First-principles data

- Hf₃VC₂N₂ (space group P4mm): MACE-MPA-0 (machine-learned potential) (remark: without LO-TO splitting) highest phonon wavenumber at q = 0 (without LO–TO splitting) 575 cm-1
- LiSrSb (space group P-6m2): PBEsol+D3 (remark: doubtful: the gap is so narrow that the bands may be inverted) hole effective mass m_h* harmonically averaged over directions 0.396 m0